| formula | symmetry | system | theory | remark | result |
|---|---|---|---|---|---|
| monoclinic HfO2 | P21/c | N on O's site next to Ta on Hf's site, charge -1, spin 1/2, on the O site with 4 Hf at a mean 2.20 Å, about C1 symmetry, nucleus: O with 3 Hf at 2.14 to 2.22 Å and 1 Ta at 2.18 Å, 2.18 Å from the atom with the most spin | r2SCAN on HSE06 geometries | - | quadrupole coupling eQVzz/h of ¹⁷O -1.47 MHz; net spin on the atom (in its Voronoi cell) 0.050 electrons |
| gas-phase conversion of Nb(CH<sub>3</sub>)<sub>3</sub>Cl<sub>2</sub> to Nb(HCOO)(CH<sub>3</sub>)<sub>3</sub>Cl via protonolysis by HCOOH with release of HCl | - | - | CCSD(T)//ωB97X-D3(BJ) | the same calculation in ωB97M-V missed its lab check on transition metals' reaction enthalpies | reaction enthalpy at 298 K 6.4 kJ/mol |
| clean aluminum (111) surface | - | ordered monolayer of the carboxylic acid C3H6O2 (R-COOH → RCOO* + ½ H2, R = ethyl), grafting density 4.84 molecules/nm², 1 per simulation cell | r2SCAN+rVV10 on rev-vdW-DF2 geometries | not checked against measurements | work function of the uncoated surface 4.20 eV |
| Ge(110), with one H on each top Ge atom | - | etch step (*Ge)(*GeH)2GeBr + HF(g) → (*Ge)(*GeH)GeBrF + *GeH2 (HF breaking the Ge-Ge chain bond), 1.36 nm² cell | r2SCAN+rVV10 | its k-points omit Γ, so the gap may be too wide | highest occupied level of the slab (before the step, relative to vacuum) -5.20 eV; lowest unoccupied level of the slab (before the step, relative to vacuum) -3.10 eV |
| polar orthorhombic (Pca21) ZrO<sub>2</sub> with Zn on 3.12% of the cation sites and W on 3.12% of the cation sites | - | cell relaxed to zero stress, single Zr<sub>30</sub>ZnWO<sub>64</sub> SQS, lowest-energy polarization inversion path found with no imposed uniformity, 32 f.u. | DFT-LDA | not checked against measurements | switching barrier 20.1 meV per formula unit |
| pristine Ru(0001) | - | band of the symmetric C-H stretch of CH3 bonded to C (one mode per cell) at the reacting site before the step Et* → CH2=CH2* + H* (earlier: Et is adsorbed alone), 1.0 nm² supercell | DFT (PBEsol) | not checked against measurements | infrared intensity (per cell, field normal to the surface) 12 km/mol |
| molybdenum disulphide (MoS<sub>2</sub>) | P6<sub>3</sub>/mmc, No. 194 | 2H, uniaxial tensile stress along [0001] | r2SCAN+rVV10 | - | distance between the Mo-S neighbours that the load stretches most (at 15% tensile strain) 2.405 Å |
| Si2N2O | Cmc21 | B on Si's site next to P on Si's site, charge -1, spin 1/2, about C1 symmetry, nucleus: O with 1 Si at 1.63 Å and 1 P at 1.65 Å, 1.65 Å from the atom with the most spin | HSE06 hybrid DFT | this charge is never the stable one | isotropic ¹⁷O hyperfine coupling a -127 MHz; axial ¹⁷O hyperfine coupling b (A∥ = a + 2b) -14.7 MHz; quadrupole coupling eQVzz/h of ¹⁷O -7.16 MHz; field-gradient asymmetry η 0.44; net spin on the atom (in its Voronoi cell) 0.110 electrons; net s spin on the atom (in its PAW sphere) 0.014 electrons |
| a-SiO<sub>2</sub> surface at a coverage of 4.1 OH/nm² | - | band of the bend of OH bonded to Si (mixed with the Si-O stretch of OH bonded to Si; motion of the slab's own bonds; the 3rd highest in wavenumber of 3 such; 2 modes per cell) at the reacting site before the step O-H* + SiMe3(OMe) → O-SiMe2(OMe)* + CH4, 1.5 nm² supercell | DFT (PBEsol) | not checked against measurements; one small patch, and a learned potential made the glass; rough, from few k-points | infrared intensity (per cell, summed over both in-plane directions) 960 km/mol |
| polar orthorhombic (Pca21) Hf0.5Zr0.5O2 with Ge on 6.25% of the cation sites and Ce on 6.25% of the cation sites | - | stress-free, one quasi-random Hf14Zr14Ge2Ce2O64 cell, uniform polarization reversal with the polar and spacer layers swapping roles | r2SCAN+rVV10 | not checked against measurements | energy of the reversed state relative to the start, with the dopants left in place -8.3 meV per formula unit; spontaneous polarization (half the charge switched along c) 42.3 μC/cm² |
| hydroxylated α-Al2O3(0001), with 15.3 bridging OH per nm² | - | reaction O-H* + Zr(MeCp)2Me(OMe) → O-Zr(MeCp)2(OMe)* + CH4 (first ligand exchange), 1.37 nm² cell | HSE06-D3(BJ)//r2SCAN+rVV10 | r2SCAN+rVV10 missed its lab check on barriers; a higher saddle may lie on the way; a lower path may exist; crowded by its periodic images | activation barrier (from the adsorbed state) 1.62 eV; transition-state energy (relative to the separated reactants) 0.49 eV; reverse barrier (from the adsorbed products) 2.77 eV; overall barrier (largest rise from any state to a later one, desorption included) 1.62 eV |
| TiSi | Pnma | P trapped at a vacancy of Si, P next to 2 Si and 7 Ti | r2SCAN meta-GGA | - | shortest P-Si distance 2.42 Å; shortest P-Ti distance 2.52 Å; distance of P from the nearest ideal Si site (a vacated one) 0.01 Å |
| orthorhombic Hf0.5Zr0.5O2(100) on amorphous SiO2 | - | Hf atom (bonded to 7 O at 2.03 to 2.57 Å; 3.7 Å from the defect's centre; 1.0 Å into the orthorhombic Hf0.5Zr0.5O2 from the interface) at an O vacancy with added 2 H (charge +4; 0.7 Å into the amorphous SiO2 from the interface) in a stack | r2SCAN ΔSCF on HSE06 geometries | atoms' shifts narrowly missed their lab check; one small model of the interface; the alloy is an ordered stand-in; the passivant doesn't stay bonded at the defect; the frozen core made Hf's shifts 21% too large in test molecules | core-level Hf 4f binding-energy shift (relative to the same atom without the defect) 1.38 eV |
| a Ga vacancy near the interface of pseudomorphic Al0.5Ga0.5N on GaN(0001) | - | 1.0 Å into the Al0.5Ga0.5N from interface 2, the N face, (000-1), of GaN against Al0.5Ga0.5N, at a site bonded to 4 N | TASK | one site in one model; a metastable level in HSE06; the defect moves or rebonds away from this site; the same calculation in HSE06 missed its lab check | transition level above valence band of GaN (+3/+2) 0.40 eV |
| elementary step Al(C<sub>2</sub>H<sub>5</sub>)Cl<sub>2</sub>* → Al(C<sub>2</sub>H<sub>5</sub>)Cl* + Cl* at the Al/Ru-terminated (110) surface of RuAl | - | - | harmonic transition-state theory on RPBE//rev-vdW-DF2 | the saddle is mainly another motion than the bond's breaking | log10 of the forward rate constant in s⁻¹ (200 °C) 11.0; log10 of the forward rate constant in s⁻¹ (300 °C) 11.4; log10 of the forward rate constant in s⁻¹ (400 °C) 11.7; log10 of the backward rate constant in s⁻¹ (300 °C, per site at unit coverages) 12.6; log10 of the reaction probability per collision from the gas (300 °C) 0.0 |
| hydroxylated β-Ga<sub>2</sub>O<sub>3</sub>(010) slab with a terminal OH density of 5.8 nm⁻² and a bridging OH density of 5.8 nm⁻² | - | etch step *Ga + *OH + HF(g) + H2O(g) → *Ga-F + H2O(g) + H2O(g) (HF turning OH into H2O, with H2O as the proton's relay), 1.37 nm² supercell | r2SCAN+rVV10 | not checked against measurements; a barrierless path may exist; a higher saddle may lie on the way; the saddle covers only a later part of the step | activation barrier (from the start of the path) 0.03 eV; transition-state energy (relative to the separated reactants) -1.82 eV |